TiHf₂N₂ [C2/m, #12] by PET-MAD-S 1.6 (machine-learned potential) → energy of formation -1.61 eV per atom
AlCu₂Ni [P4/mmm, #123], point defect Zn_{Al}, with 12.5% zinc by DFT-PBEsol → density of states within about 0.4 eV of the Fermi level 0.406 states/eV per atom
Sc₅As₂Se₂ [Cmce, #64], point defect Lu_{Sc} (next to 4 As and 2 Se), 1 of 20 replaced by PET-OMAD-S (machine-learned potential) → substitution energy 0.62 eV
FeIr3Zn2 [Cmmm], neutral Zn-on-Fe antisite, 36-atom cell by DFT-PBEsol → density of states within about 0.4 eV of the Fermi level 0.650 states/eV per atom, spin polarisation near the Fermi level 22.52 %, net spin moment of the cell 18.95 μB, largest spin moment on one atom 2.964 μB
Ta2W3Mo2 [C2/m], neutral Ta-on-W antisite (14-fold site), 28-atom cell by DFT-PBEsol → density of states within about 0.4 eV of the Fermi level 0.558 states/eV per atom
Ga₃In₃SSe₅, point defect Zn_{Ga} (next to 1 In, 2 S and 1 Se) in a sheet, 1 of 9 replaced by DFT-r2SCAN → substitution energy 0.71 eV
ZnCoY₂ [Fm3̄m, #225], point defect Cu_{Co}, 1 of 8 replaced by SG4 → density of states within about 0.4 eV of the Fermi level 0.717 states/eV per atom
CdMgSSe [Pm, #6], point defect V_{Se}[0] (next to 3 Cd and 1 Mg), 32-atom simulation cell by DD-r²SCANH → computed widest gap near the Fermi level 3.257 eV, computed gap between filled and empty levels 3.257 eV
AuIrTi₄ [P4/mmm, #123], (110) slab, t_film = 8.6 Å by HSEsol (remark: doubtful: it includes the strain energy of another functional's geometry) → surface energy 2.40 J/m²
GaInHf₆N [P3m1, #156] by PET-OMAD-S (machine-learned potential) → energy of formation -0.61 eV per atom
Au₃Ba₂ [R3̄m, #166], (101̄1) slab, t_film = 12.2 Å by PBEsol+D3 → density of states within about 0.2 eV of the Fermi level 0.584 states/eV per atom
Hf3TiO8 [P-43m], N substituting for O (3-fold site), 1 in 16 by WC → computed gap between filled and empty levels 0.878 eV
Ge₂TeS₂ [Cc, #9], point defect V_{Te}[0], 30-atom simulation cell by SCAN+rVV10 → computed widest gap near the Fermi level 1.428 eV, computed gap between filled and empty levels 1.428 eV
Sn₄CuCo [P4/mmm, #123], (101) slab, t_film = 14.4 Å by DFT-PBEsol → density of states within about 0.2 eV of the Fermi level 0.497 states/eV per atom
NiW₂P₃ [C2/m, #12], (100) slab, t_film = 12.1 Å by DFT-r2SCAN → density of states within about 0.2 eV of the Fermi level 0.531 states/eV per atom
AlNi [I4₁/amd, #141] by DFT-PBEsol → density of states within about 0.4 eV of the Fermi level 0.276 states/eV per atom
NiTiGe [P6̄2m, #189], point defect Zn_{Ni}, with 11.1% zinc by DFT-PBEsol (remark: doubtful: the average over energy may be far from the value at the Fermi level itself, and can even change the other way) → density of states within about 0.4 eV of the Fermi level 0.684 states/eV per atom
Y₅LaAs₃P₃ [Cm, #8] by BEEF-vdW (remark: doubtful: it includes the strain energy of another functional's geometry) → energy of formation -1.58 eV per atom
Pt₃Cs₂Te₄ [Fmmm, #69] by SOGGA → computed smallest direct gap 1.156 eV
RbCsO [R3m, #160], (112̄0) slab, t_film = 6.2 Å by DFT-PBEsol → mean distance to the nearest neighbour 2.572 Å, distance between the film's outermost nuclei 4.406 Å, shortest distance between two atoms 2.499 Å
AgBO₂ [C2/m, #12], point defect V_{O}[0] (site 1 of 2), 32-atom simulation cell by DFT-r2SCAN → mean outward shift of the defect site's first shell of neighbours 0.024 Å, largest shift of a host atom 1.025 Å
Co2FeSi [Fm-3m], Zn substituting for Co, 1 in 16 by HSEsol → density of states within about 0.4 eV of the Fermi level 0.129 states/eV per atom, spin polarisation near the Fermi level 73.59 %, net spin moment of the cell 47 μB, largest spin moment on one atom 3.319 μB
Co₂IrMo [P4/mmm, #123], point defect Rh_{Ir}, 1 of 8 replaced by BEEF-vdW → density of states within about 0.4 eV of the Fermi level 0.979 states/eV per atom, spin polarisation near the Fermi level 2.34 %, net spin moment of the cell 6.162 μB, largest spin moment on one atom 0.479 μB
InAlTe3 [R3m], sheet, 2 layers by rVV10 → cleavage energy 0.48 J/m²